DFT results

formula & symmetry & case & theory & remark & result \\
\hline
Ni(iPr-dad)2 adsorbed on Ni/Si-terminated NiSi(111) precovered with 3.9 Cl per nm² & - & 1.54 nm² cell, iPr-dad: 1,4-diisopropyl-1,4-diazabutadiene & optB88-vdW//rev-vdW-DF2 & the same calculation in rev-vdW-DF2 missed its lab check on clean surfaces; includes a transfer of charge that depends on the cell, and is probably overstated; the search may have missed a lower arrangement of the layer; it binds differently on the clean surface & adsorption energy difference from the bare surface (positive if weaker) 0.31 eV \\
Pd at the (11-21)[1-100] symmetric tilt grain boundary in hcp Ru & - & one solute atom per 0.84 nm² & r2SCAN & only its sign was checked against measurements; the host has moments that may be an artifact & solute-induced change in the work of separation per solute atom in the Rice-Wang model, lowest-energy site on either fracture surface (negative = embrittling) -1.12 eV; W$_{sep}$(segregated) − W$_{sep}$(clean), solute at the lowest-energy site on either fracture surface -0.21 J/m² \\
monoclinic gallium(III) oxide & - & $\mathrm{Zn_{Ga}}$–$\mathrm{Zn_{Ga}}$, charge -1, spin 1/2, on the Ga site with 4 O at a mean 1.84 Å and the Ga site with 4 O at a mean 1.84 Å, about Cs symmetry, nucleus: Ga with 4 O at 1.83 to 1.86 Å, 3.28 Å from the atom with the most spin, mean of 2 alike & HSE06 & the isotropic part lacks core polarization & principal value of A(⁶⁹Ga) closest to zero -10.8 MHz; middle principal value of A(⁶⁹Ga) by magnitude -12.2 MHz; largest-magnitude principal value of the ⁶⁹Ga hyperfine tensor -12.3 MHz \\
amorphous Ga-Zn oxide (Ga:Zn = 2:1) & - & O atom (neighbours Ga at 1.87 Å (which has 4 O), Ga at 1.93 Å (5 O), Zn at 1.94 Å (4 O); 2.36 Å from the defect) at interstitial H (charge -1; as H on metal; nearest metals Ga at 1.5 Å, Zn at 2.2 Å, Ga at 2.7 Å, Ga at 3.2 Å and Zn at 3.7 Å) & HSE06 ΔSCF on r2SCAN geometries & not checked against measurements; a learned potential made the glass; usually not the lowest form at this charge; without the cell's charged background, about 0.2 eV higher per unit of positive charge & core-electron binding energy shift ΔCEBE of O 1s from the O mean in the defect-free film -0.52 eV \\
GaP (F-43m) with C replacing 3.12% of the Ga atoms (7.7×10²⁰ cm⁻³) & - & periodic array of neutral dopants, at the undoped r2SCAN lattice, no spin-orbit coupling & r2SCAN & not checked against measurements & calculated E$_g$ (undoped host) 1.850 eV \\
Co & P63/mmc & free-standing 1.19 nm thick (0001) film, 6 atomic layers, with 9.6 O atoms/nm² adsorbed in an ordered layer on the top face, 300 K, current along [11-20] & RPBE on rescaled PBEsol geometries & not checked against measurements & conductance per unit width in the ballistic limit (Fermi energy shifted by -0.2 eV) 12.6 G₀/nm; conductance per unit width in the ballistic limit (Fermi energy shifted by -0.1 eV) 12.2 G₀/nm; conductance per unit width in the ballistic limit (Fermi energy shifted by +0.1 eV) 12.7 G₀/nm; conductance per unit width in the ballistic limit (Fermi energy shifted by +0.2 eV) 13.5 G₀/nm \\
lone Al adatom at a step of Ta(110) whose edge runs along a close-packed row & - & - & RPBE & - & adatom energy at the step bottom relative to the terrace -0.783 eV \\
shorted parallel-plate capacitor made of (0001)-oriented WZ Al$_{0.75}$Y$_{0.25}$N and (111)-oriented, zirconium-terminated ZrN electrodes & - & 8 cation planes thick, ordered alloy with zigzag chains of the rarer cation, rock-salt ZrN strained to fit the film, abrupt single-domain model, planes counted from the interface that the polarization points away from & r2SCAN+rVV10 & not checked against measurements & average cation charge from Bader analysis in cation layer 7 2.28 e; average cation charge from Bader analysis in cation layer 8 1.49 e \\
clean silicon (111) surface with its 2×2 adatom–rest-atom reconstruction & - & surface Si atom (bonded to 4 Si; 2.0 Å below the adsorbate-free surface's top heavy atom; one of 2 alike) beside reacted BCl3 (split into BCl2 (on Si) and Cl (on Si)), coverage 0.65 per nm² & PBEsol ΔSCF on r2SCAN+rVV10 geometries & its lab check passed, but had no case like this; the real surface's full reconstruction is left out; other products may be lower & Si 2p3/2 core-level binding energy (CLBE, from the surface's pre-adsorption vacuum level, aligned to one measured peak) 104.09 eV; Si 2p3/2 binding energy shift relative to the substrate peak -0.13 eV \\
amorphous In-Ga-Zn oxide (In:Ga:Zn = 3:1:2) & - & O atom (bonded to 1 In, 1 Ga and 2 Zn; 2.52 Å from the defect) at an O vacancy (charge +2; the missing O was bonded to 2 In and 1 Zn; nearest metals Zn at 2.2 Å, In at 2.6 Å, In at 2.6 Å, Zn at 2.9 Å and In at 3.1 Å) & r2SCAN & not checked against measurements; a learned potential made the glass; without the cell's charged background, about 0.2 eV higher per unit of positive charge; with the core hole its sign may differ & initial-state O 1s core-level shift (CLS) from the mean O binding energy in the defect-free film 0.41 eV; O 1s binding energy shift without final-state effects, relative to the same atom in the absence of the defect 0.31 eV \\
gas-phase protolysis MoHCp(CO)3 + N2H4 → MoH(NH2NH)(CO)3 + CpH & - & - & transition-state theory with Eckart tunneling on PBE0-D3(BJ)//ωB97X-D3(BJ) & the same calculation in ωB97M-V missed its lab check on rates & log10(k$_∞$/cm³ molecule⁻¹ s⁻¹) at 100 °C -31.5; log10(k$_∞$/cm³ molecule⁻¹ s⁻¹) at 200 °C -28.0; log10(k$_∞$/cm³ molecule⁻¹ s⁻¹) at 300 °C -25.7; log10(k$_∞$/cm³ molecule⁻¹ s⁻¹) at 400 °C -24.0 \\
SiGe (F-43m) with Se replacing 1.56% of the Si atoms (3.7×10²⁰ cm⁻³) & - & ordered alloy, periodic array of neutral dopants, at the undoped r2SCAN lattice, site symmetry -43m, no spin-orbit coupling & HSE06 on r2SCAN geometries & not checked against measurements; its carriers are neither clearly free nor bound & VBM energy of the doped crystal relative to the pristine VBM, after alignment at the host cores -0.044 eV; unfolded spectral weight of the valence band maximum 98 %; Se share of the VB edge 0.8 % \\
gaseous Sn(Me-amd)2⁺ & - & doublet, cation of: bis(N,N'-dimethylacetamidinato)tin & ωB97X-D3(BJ) & - & Hirshfeld partial charge on tin 0.65 e; Hirshfeld charge on each N,N'-dimethylacetamidinato ligand 0.18 e; Hirshfeld spin population on the Sn atom 0.63; Hirshfeld spin population on each N,N'-dimethylacetamidinato ligand 0.19 \\
In-Ga-Zn oxide (amorphous, 5:1:6 metal atomic ratio) & - & O atom (bonded to 1 In, 1 Ga and 1 Zn at 1.84 to 2.15 Å), defect-free, quenched sample 6 & r2SCAN & such values missed their lab check; a learned potential made the glass & ¹⁷O quadrupole coupling constant (C_Q) 3.05 MHz; asymmetry parameter η of the electric field gradient tensor 0.31 \\
dissociation of adsorbed H$_2$O into adsorbed OH and H on Cl-precovered Mo(110) (8.9 Cl atoms per nm²) & - & 1.12 nm² cell & optB88-vdW//rev-vdW-DF2 & the same calculation in rev-vdW-DF2 missed its lab check on clean surfaces' barriers; the layer rearranges into a higher form than its reference, and a lower one may exist; the barrier may be too high, as the path starts above the reactants' lowest state & E$_a$ of the reverse step, with the products adsorbed apart as the reference 1.80 eV \\
hydroxylated α-Al2O3(0001), with 15.3 bridging OH per nm² & - & reaction O-H* + Ta(NtBu)(NEt2)3 → O-Ta(NtBu)(NEt2)2* + HNEt2 (first ligand exchange), 1.37 nm² cell & RPBE//r2SCAN+rVV10 & not checked against measurements & E$_{ads}$ of the unreacted molecule (negative = bound) 0.64 eV; energy of the separated products relative to the separated reactants 1.22 eV; E$_{rxn}$ at the most stable site found (separated products vs. separated reactants) 0.44 eV; product-complex energy relative to the separated reactants (products adsorbed, not yet desorbed) 2.92 eV \\